## amorphous Si3N4 substrate covered with NH2 at 4.3 per nm² and NH at 4.3 per nm², etch step (*N)2SiF2 + HF(g) → (*N)SiF3 + *NH (HF breaking the Si-N back bond; once the site has reacted with 1 HF), at the Si that starts bonded to F at 1.59, F at 1.61, N at 1.73 and N at 1.75 Å, whose 1.73 Å bond breaks, 1.16 nm² cell
HSE06-D3(BJ)//r2SCAN+rVV10 with a CCSD(T) cluster correction results
remark: r2SCAN+rVV10 missed its lab check on barriers; a proton is already shared or passed in the adsorbed state; its edge-sharing tetrahedra may be unusually reactive; one patch of a glass that a learned potential made; one site of one small amorphous model; the surface is metastable, as it has a lower form
activation barrier (from the adsorbed state): 1.53 eV